First-principles data

When gaseous SbCl2(NMe2) (name: dichloro(dimethylamido)antimony) is calculated with G0W0@ωB97X-D3(BJ)//ωB97X-D3(BJ) (remark: not checked against measurements), the electron binding energy of occupied level 8, numbered downward from the highest with degenerate levels taken together is 13.6 eV, the electron binding energy of occupied level 9, numbered downward from the highest with degenerate levels taken together is 14.4 eV, the electron binding energy of occupied level 10, numbered downward from the highest with degenerate levels taken together is 15.6 eV, the electron binding energy of occupied level 11, numbered downward from the highest with degenerate levels taken together is 15.9 eV, the electron binding energy of occupied level 12, numbered downward from the highest with degenerate levels taken together is 18.1 eV and the electron binding energy of occupied level 13, numbered downward from the highest with degenerate levels taken together is 20.9 eV.
We ran G0W0@ωB97X-D3(BJ)//ωB97X-D3(BJ) on gaseous AlMe2F (name: fluorodimethylaluminium) (remark: not checked against measurements) and found that its electron binding energy of occupied level 8, numbered downward from the highest with degenerate levels taken together is 16.1 eV, its electron binding energy of occupied level 9, numbered downward from the highest with degenerate levels taken together is 22.3 eV and its electron binding energy of occupied level 10, numbered downward from the highest with degenerate levels taken together is 35.6 eV.
We ran G0W0@ωB97X-D3(BJ)//ωB97X-D3(BJ) on gaseous [GaBr3]2 (name: gallium tribromide dimer) (remark: not checked against measurements) and found that its electron binding energy of occupied level 8, numbered downward from the highest with degenerate levels taken together is 13.5 eV, its electron binding energy of occupied level 9, numbered downward from the highest with degenerate levels taken together is 16.1 eV, its electron binding energy of occupied level 10, numbered downward from the highest with degenerate levels taken together is 24.2 eV, its electron binding energy of occupied level 11, numbered downward from the highest with degenerate levels taken together is 24.2 eV, its electron binding energy of occupied level 12, numbered downward from the highest with degenerate levels taken together is 25.0 eV and its electron binding energy of occupied level 13, numbered downward from the highest with degenerate levels taken together is 25.8 eV.
We ran G0W0@ωB97X-D3(BJ)//ωB97X-D3(BJ) on gaseous GaCl3(PH3) (name: trichloro(phosphine)gallium) (remark: not checked against measurements) and found that its electron binding energy of occupied level 8, numbered downward from the highest with degenerate levels taken together is 24.2 eV, its electron binding energy of occupied level 9, numbered downward from the highest with degenerate levels taken together is 24.9 eV, its electron binding energy of occupied level 10, numbered downward from the highest with degenerate levels taken together is 27.3 eV and its electron binding energy of occupied level 11, numbered downward from the highest with degenerate levels taken together is 27.4 eV.
When gaseous ZnMe(Me-amd) (name: (N,N'-dimethylacetamidinato)(methyl)zinc) is calculated with G0W0@ωB97X-D3(BJ)//ωB97X-D3(BJ) (remark: not checked against measurements), the electron binding energy of occupied level 8, numbered downward from the highest with degenerate levels taken together is 14.4 eV, the electron binding energy of occupied level 9, numbered downward from the highest with degenerate levels taken together is 14.7 eV, the electron binding energy of occupied level 10, numbered downward from the highest with degenerate levels taken together is 15.2 eV, the electron binding energy of occupied level 11, numbered downward from the highest with degenerate levels taken together is 15.5 eV, the electron binding energy of occupied level 12, numbered downward from the highest with degenerate levels taken together is 15.8 eV and the electron binding energy of occupied level 13, numbered downward from the highest with degenerate levels taken together is 15.8 eV.
We ran G0W0@ωB97X-D3(BJ)//ωB97X-D3(BJ) on gaseous ZnMe2(PMe3) (name: dimethyl(trimethylphosphine)zinc) (remark: not checked against measurements) and found that its electron binding energy of occupied level 8, numbered downward from the highest with degenerate levels taken together is 14.6 eV, its electron binding energy of occupied level 9, numbered downward from the highest with degenerate levels taken together is 15.2 eV, its electron binding energy of occupied level 10, numbered downward from the highest with degenerate levels taken together is 15.3 eV, its electron binding energy of occupied level 11, numbered downward from the highest with degenerate levels taken together is 15.3 eV, its electron binding energy of occupied level 12, numbered downward from the highest with degenerate levels taken together is 15.4 eV and its electron binding energy of occupied level 13, numbered downward from the highest with degenerate levels taken together is 15.8 eV.
We ran G0W0@ωB97X-D3(BJ)//ωB97X-D3(BJ) on gaseous AlEt3 (name: triethylaluminium) (remark: not checked against measurements) and found that its electron binding energy of occupied level 8, numbered downward from the highest with degenerate levels taken together is 19.9 eV and its electron binding energy of occupied level 9, numbered downward from the highest with degenerate levels taken together is 23.7 eV.
When gaseous TeMe(OSiMe3) (name: methyl(trimethylsiloxo)tellurium) is calculated with G0W0@ωB97X-D3(BJ)//ωB97X-D3(BJ) (remark: not checked against measurements), the electron binding energy of occupied level 8, numbered downward from the highest with degenerate levels taken together is 13.9 eV, the electron binding energy of occupied level 9, numbered downward from the highest with degenerate levels taken together is 14.4 eV, the electron binding energy of occupied level 10, numbered downward from the highest with degenerate levels taken together is 14.8 eV, the electron binding energy of occupied level 11, numbered downward from the highest with degenerate levels taken together is 15.9 eV, the electron binding energy of occupied level 12, numbered downward from the highest with degenerate levels taken together is 19.0 eV and the electron binding energy of occupied level 13, numbered downward from the highest with degenerate levels taken together is 22.0 eV.